First-principles data

The (001) surface of NaTl (Fd-3m) (9.3 Å film) was studied in AM05 (remark: doubtful), where its mean density of states in a window of roughly ±0.2 eV centred on E_F equals 0.553 states/eV per atom.
Within MS2, L12 TaCo3 (Pm-3m) is found to have a mean density of states in a window of roughly ±0.2 eV centred on E_F of 0.541 states/eV per atom and an average electron speed at the Fermi level of 3.249 10⁵ m/s.
The (111) face of Fe (iron) (No. 225) (7.9-Å-thick slab) was studied in LDA (remark: doubtful), where its mean density of states in a window of roughly ±0.2 eV centred on E_F equals 2.231 states/eV per atom.
Within PBE, TiW4 (C2/m) is found to have a mean density of states in a window of roughly ±0.2 eV centred on E_F of 0.617 states/eV per atom.
Within PBE, the HfN3Ti2 (10-10) surface (No. 164) (10.7-Å-thick slab) is found to have a mean density of states in a window of roughly ±0.2 eV centred on E_F of 0.460 states/eV per atom.
ThCr2Si2-type Co2ScSi2 was studied in PBE, where its mean density of states in a window of roughly ±0.2 eV centred on E_F equals 0.503 states/eV per atom.
Within PBE, a (110)-oriented film of AuCu (~10 Å thick, outermost Au replaced by Ir) (remark: doubtful) is found to have a mean density of states in a window of roughly ±0.2 eV centred on E_F of 0.845 states/eV per atom.
Within PBEsol, MoW (No. 47) is found to have a mean density of states in a window of roughly ±0.2 eV centred on E_F of 0.528 states/eV per atom.